Calculations on walstromite (BaCa$_{2}$Si$_{3}$O$_{9}$) with a fit to the RPA's screening (on r2SCAN's bands) yield an inverse range of the screening of 1.42 Å⁻¹. With r2SCAN+D4, we obtain for ZnSb$_{2}$Te$_{4}$ [R$\bar{3}$m] an exfoliation energy of 16.4 meV/Å². Calculations on TlCdI$_{3}$ (thallium cadmium triiodide) [Pnma] with r2SCAN+rVV10 yield an electrons' distance to the next band at their edge of 0.00 eV, a holes' least distance to the next band, among the states near their edge of 0.00 eV, a hole mass in the lightest direction of 0.60 mₑ, a hole mass in the heaviest direction of 3.07 mₑ, a distance from the holes' edge to the other spin's of 0.00 eV and a holes' distance to the next band at their edge of 0.11 eV. With r2SCAN+rVV10, we obtain for AlSiCN [P3m1] a formation energy of -0.96 eV/atom. With r²SCAN, we obtain for Mg$_{2}$PdAg [P4/mmm] a formation energy of -0.47 eV/atom. Calculations on Ba$_{2}$PbSb$_{2}$O$_{8}$ (10$\bar{1}$1) [R$\bar{3}$m] with r²SCAN yield an ionization energy of 5.20 eV. Calculations on MgZr$_{2}$Cu (110) [P4/mmm] with the study of adsorption in HSE06 (starting from r2SCAN's structures) yield an adsorption energy of S by HSE06 of -3.60 eV. Calculations on SmBiO$_{4}$ (021) [C2/c] with band alignment (HSE06, as a correction to r2SCAN) (remark: 4f levels left out) yield a barrier for electrons from cubic SiC by HSE06 of -0.74 eV, a barrier for holes from cubic SiC by HSE06 of 0.75 eV and a limiting barrier from cubic SiC by HSE06 at the most stable face of -0.74 eV. With r²SCAN, we obtain for beta-lithium beryllium silicate a calculated band gap of 6.90 eV. Calculations on TiV$_{2}$N (001) [P4/nmm] with r²SCAN (remark: on (001), with the saddle 0.18 eV below the gas) yield a barrier to splitting gaseous H2O in r2SCAN of 0.00 eV. With r²SCAN, we obtain for Ti$_{3}$NiN [Cmcm] a volume of 12.7 Å³/atom. With r²SCAN, we obtain for K$_{3}$SbO$_{4}$ [P2/c] a shear modulus of 21 GPa and a Young's modulus of 57 GPa. Calculations on a nickel dopant on a copper site in Cu$_{3}$Ga$_{3}$Te$_{4}$Se$_{2}$ [C2] with the study of a defect (r2SCAN+rVV10, against HSE06's band edges) yield a defect's formation energy in mid-gap, under the growth that favours it of 0.60 eV. With r²SCAN, we obtain for V$_{3}$W$_{2}$O$_{12}$ [Pbcn] a formation energy of -2.42 eV/atom. Calculations on NaBa$_{2}$Ta$_{3}$O$_{9}$ [P$\bar{3}$m1] with r2SCAN+rVV10 yield a shear modulus of 110 GPa and a Young's modulus of 281 GPa. Calculations on Hf$_{2}$GaO [P6$_{3}$/mmc] with r²SCAN yield a density of 12.09 g/cm³, a cohesive energy of 6.01 eV/atom and a states at Fermi level of 0.538 per eV per atom. With r2SCAN+rVV10, we obtain for Ca$_{3}$YTe$_{4}$ [R$\bar{3}$m] a density of 4.83 g/cm³, an energy above competing phases of 14 meV/atom, a cohesive energy of 4.45 eV/atom and a states at Fermi level of 0.20 per eV per atom. With r2SCAN+D4, we obtain for NbWS$_{4}$ [Pmmn] a bulk modulus of 54 GPa. Calculations on CuPd$_{5}$Se$_{8}$ (110) [F$\bar{4}$3m] with r²SCAN yield a surface energy of 0.57 J/m2. Calculations on Rb$_{2}$Mo$_{3}$O$_{10}$ (dirubidium trimolybdate) [C2/c] with r²SCAN yield a shear modulus of 10 GPa and a Young's modulus of 25 GPa. Calculations on interstitial F in Zr5C3N2 [R-3m] with r²SCAN yield a binding energy of one added F atom of 0.80 eV, a volume that one added F atom takes up of 11.1 Å³ and a change of the cell's net moment with one F atom added of 0.00 μB. Calculations on Na on Zn's site in ZnBe2Se3 [Cc] with the study of a defect (r2SCAN, against HSE06's band edges, with one trapped carrier's self-interaction removed) yield a defect's formation energy in mid-gap, under the growth that favours it of 0.46 eV. With r²SCAN, we obtain for Na2Bi [Immm] a net magnetic moment of 0.00 μB/atom. With r²SCAN, we obtain for Mg2NbN3 [C2/m] a density of 4.89 g/cm³, an energy above competing phases of 16 meV/atom and a cohesive energy of 5.26 eV/atom.